Relaxed structures from a DFT study of a recoiling N atom in GaN (P63mc); wurtzite structure, bonded to 4 Ga, 192-atom cell at 0 K, towards that neighbour, 3° from pointing at a bonded neighbour, 71° from the c axis, on a line that passes 0.1 Å from the Ga atom 1.9 Å ahead

They can include metastable forms, forms that only their symmetry keeps from distorting, and reference structures, such as a clean host or a free molecule. Many lattices were held, and may come from another functional. Learned potentials proposed many of the starting structures, and made any amorphous part.

A supercell after a recoil (96 Ga and 96 N atoms), relaxed in r2SCAN:
192
Lattice="4.7818 8.2823 -10.3832 -4.7818 -8.2823 -10.3832 -4.7818 13.8038 0" pbc="T T T"
N -0.042 1.823 -18.804
N -1.612 4.563 -18.797
N -3.25 7.316 -18.806
N -4.832 10.088 -18.796
N -3.246 12.837 -18.796
Ga -1.654 0.892 -18.155
Ga -0.024 3.653 -18.16
Ga -1.673 6.402 -18.15
Ga -3.24 9.154 -18.169
Ga -4.838 11.923 -18.152
Ga -3.255 14.672 -18.149
N -1.642 0.886 -16.208
N -3.228 3.637 -16.2
N -0.036 3.644 -16.215
N -4.836 6.398 -16.202
N -1.645 6.397 -16.2
N -3.225 9.145 -16.222
N -6.445 9.154 -16.22
N -0.053 9.158 -16.191
N -4.834 11.914 -16.2
N -1.647 11.913 -16.201
N -3.242 14.683 -16.206
Ga -1.648 -0.958 -15.57
Ga -3.24 1.794 -15.557
Ga -0.047 1.796 -15.563
Ga -4.822 4.559 -15.552
Ga -1.641 4.561 -15.564
Ga -3.241 7.314 -15.561
Ga -4.836 10.045 -15.611
Ga -3.234 12.841 -15.565
Ga -1.647 15.605 -15.568
Ga 1.544 4.552 -15.533
Ga -0.062 7.326 -15.538
Ga -1.651 10.077 -15.548
N -4.835 9.993 -13.696
N -3.235 -3.716 -13.593
N -4.819 -0.971 -13.59
N -1.646 -0.937 -13.626
N -3.25 1.805 -13.607
N -0.057 1.808 -13.611
N -4.837 4.557 -13.6
N -1.645 4.554 -13.611
N 1.536 4.559 -13.592
N -6.434 7.303 -13.599
N -3.236 7.299 -13.61
N -0.056 7.33 -13.591
N -1.657 10.092 -13.594
N 1.53 10.088 -13.582
N -0.068 12.844 -13.591
N -3.242 12.866 -13.623
N -1.649 15.615 -13.619
Ga -4.83 11.855 -13.093
Ga -3.201 -1.874 -12.954
Ga -4.832 0.874 -12.961
Ga -1.653 0.893 -12.963
Ga -6.436 3.634 -12.976
Ga -3.246 3.645 -12.965
Ga -0.06 3.639 -12.955
Ga -4.836 6.396 -12.963
Ga -1.644 6.393 -12.965
Ga 1.546 6.407 -12.967
Ga -6.422 9.148 -12.978
Ga -3.244 9.147 -12.968
Ga 1.528 11.931 -12.955
Ga -3.244 14.696 -12.965
Ga -0.064 14.689 -12.967
Ga -1.64 17.451 -12.974
Ga -0.067 9.175 -12.945
Ga -1.679 11.937 -12.939
N -4.899 11.38 -11.338
N -4.819 -4.627 -10.986
N -6.427 -1.881 -11.012
N -3.226 -1.864 -10.964
N -4.837 0.875 -11.001
N -1.695 0.981 -11.016
N -6.437 3.625 -11.014
N -0.046 3.64 -11.003
N -3.254 3.669 -11.01
N -8.054 6.348 -11.016
N -4.84 6.38 -11.003
N -1.617 6.36 -11.012
N 1.544 6.41 -11.01
N -6.5 9.02 -11.008
N -3.176 9.032 -11.017
N -0.063 9.171 -10.993
N 3.133 9.163 -11.002
N -1.653 11.942 -10.984
N 1.552 11.922 -11
N -0.049 14.687 -11.009
N -3.19 14.787 -11.023
N -1.631 17.479 -11.018
N -0.061 20.196 -11.018
Ga -4.829 -6.487 -10.383
Ga -3.199 -3.719 -10.441
Ga -4.847 -0.961 -10.362
Ga -6.434 1.788 -10.373
Ga -0.045 1.798 -10.364
Ga -3.276 1.853 -10.359
Ga -8.035 4.526 -10.369
Ga -1.636 4.541 -10.364
Ga -4.851 4.552 -10.369
Ga 1.543 4.566 -10.376
Ga -6.466 7.228 -10.366
Ga -3.207 7.241 -10.361
Ga -0.052 7.322 -10.369
Ga 3.139 7.318 -10.367
Ga -4.831 9.818 -10.403
Ga -1.678 10.087 -10.363
Ga 1.537 10.076 -10.364
Ga -0.037 12.844 -10.364
Ga 3.139 12.849 -10.372
Ga 1.542 15.601 -10.377
Ga -1.613 15.658 -10.364
Ga -0.045 18.371 -10.367
N -4.816 12.37 -10.283
Ga -1.761 -0.788 -10.245
Ga -3.09 13.022 -10.237
N -4.869 10.026 -8.458
N -4.86 -0.976 -8.404
N -6.431 1.793 -8.418
N -3.266 1.827 -8.4
N -0.064 1.795 -8.398
N -4.856 4.568 -8.411
N -1.659 4.557 -8.404
N 1.53 4.566 -8.42
N -6.459 7.317 -8.41
N -3.246 7.302 -8.405
N -0.06 7.323 -8.413
N 3.136 7.331 -8.411
N -1.664 10.092 -8.404
N 1.536 10.084 -8.409
N -0.02 12.844 -8.405
N -1.639 15.632 -8.411
N -1.78 -0.904 -8.29
N -3.118 12.93 -8.283
Ga -4.829 11.966 -8.053
Ga -4.84 0.888 -7.761
Ga -6.436 3.634 -7.77
Ga -0.063 3.644 -7.769
Ga -3.262 3.659 -7.756
Ga -4.847 6.403 -7.767
Ga -1.647 6.398 -7.766
Ga 1.535 6.404 -7.78
Ga -6.447 9.159 -7.78
Ga -3.252 9.152 -7.777
Ga -0.067 9.162 -7.775
Ga 1.557 11.92 -7.769
Ga -0.065 14.687 -7.773
Ga -1.653 17.46 -7.784
Ga -3.291 -1.857 -7.702
Ga -1.675 0.927 -7.711
Ga -1.609 11.926 -7.719
Ga -3.229 14.741 -7.706
N -4.833 11.927 -5.919
N -3.258 -1.899 -5.78
N -1.65 0.901 -5.769
N -3.249 3.643 -5.801
N -0.054 3.647 -5.808
N -4.841 6.398 -5.816
N -1.644 6.403 -5.809
N 1.542 6.401 -5.824
N -6.443 9.169 -5.838
N -3.243 9.157 -5.824
N -0.051 9.155 -5.816
N -1.625 11.908 -5.778
N -3.246 14.707 -5.768
Ga -1.612 -0.972 -5.209
Ga -4.845 4.558 -5.164
Ga -1.648 4.563 -5.175
Ga 1.546 4.564 -5.177
Ga -3.243 7.32 -5.18
Ga -0.044 7.318 -5.168
Ga -4.828 10.12 -5.227
Ga -1.645 10.069 -5.167
Ga -3.255 12.83 -5.222
Ga -1.64 15.605 -5.167
Ga -3.249 1.801 -5.148
Ga -0.055 1.814 -5.14
N -4.839 10.083 -3.255
N -1.646 -0.96 -3.236
N -0.056 1.809 -3.188
N -1.652 4.561 -3.213
N -3.244 7.317 -3.224
N -1.649 10.067 -3.214
N -3.249 12.828 -3.243
Ga -1.654 0.878 -2.577
Ga -0.053 3.653 -2.583
Ga -1.646 6.406 -2.589
Ga -3.254 9.16 -2.595
Ga -4.838 11.916 -2.595
Ga -3.243 14.661 -2.592
N -3.245 9.157 -0.633
